| formula | space group | system | method | remark | result |
|---|---|---|---|---|---|
| Cu3SbS4 | Pmn21 | interstitial S, in the growth that favours it most | r2SCAN with HSE06 band edges | further charges may be stable | energy of formation for net charge 0 with the electron chemical potential at the VBM 1.48 eV |
| Ba4Zr3O10 | I4/mmm | Al on Zr's site, site 4e at 0 0 0.14, in the growth that favours it most | r2SCAN with HSE06 band edges | further charges may be stable | energy of formation for net charge 0 with the electron chemical potential at the VBM 1.45 eV; energy of formation for net charge -1 with the electron chemical potential at the VBM 2.60 eV |
| CaSc2S4 | Pnma, No. 62 | S vacancy, 4c site (0.47, 0.25, 0.28), most favorable growth conditions for this defect | r2SCAN with HSE06 band edges | further charges may be stable | energy of formation for net charge +2 with the electron chemical potential at the VBM -1.64 eV; energy of formation for net charge +1 with the electron chemical potential at the VBM 0.53 eV |
| K4ZnAs2 | R-3m | Al on Zn's site, in the growth that favours it most | r2SCAN+rVV10 with HSE06 band edges | further charges may be stable | energy of formation for net charge +1 with the electron chemical potential at the VBM -0.14 eV; energy of formation for net charge -1 with the electron chemical potential at the VBM 2.73 eV |
| ZnTiF6 | R-3, No. 148 | S-on-F substitution, in the growth environment that most promotes this defect | r2SCAN with HSE06 band edges | further charges may be stable | energy of formation for net charge +3 with the electron chemical potential at the VBM -7.09 eV; energy of formation for net charge +2 with the electron chemical potential at the VBM -3.58 eV; energy of formation for net charge +1 with the electron chemical potential at the VBM -1.15 eV; energy of formation for net charge 0 with the electron chemical potential at the VBM 2.31 eV; energy of formation for net charge -1 with the electron chemical potential at the VBM 6.97 eV |
| TlAgTe | Pnma, No. 62 | Tl antisite on the Ag site, in the growth environment that most promotes this defect | r2SCAN+rVV10 with HSE06 band edges | further charges may be stable | energy of formation for net charge 0 with the electron chemical potential at the VBM 0.66 eV |
| NaPr(SeO4)2 | P-1, No. 2 | Cl-on-O substitution, chemical potentials from equilibrium with the compound's decomposition products, position 2i, (x, y, z) = (0.27, 0.8, 0.98) | r2SCAN with HSE06 band edges | further charges may be stable | energy of formation for net charge +1 with the electron chemical potential at the VBM -0.10 eV; energy of formation for net charge 0 with the electron chemical potential at the VBM 2.37 eV; energy of formation for net charge -1 with the electron chemical potential at the VBM 5.33 eV |
| Ba3Si2B6O16 | P-1, No. 2 | P-on-Si substitution, in the growth environment that most promotes this defect | r2SCAN with HSE06 band edges | further charges may be stable | energy of formation for net charge +1 with the electron chemical potential at the VBM -2.69 eV; energy of formation for net charge 0 with the electron chemical potential at the VBM 2.99 eV; energy of formation for net charge -1 with the electron chemical potential at the VBM 7.46 eV |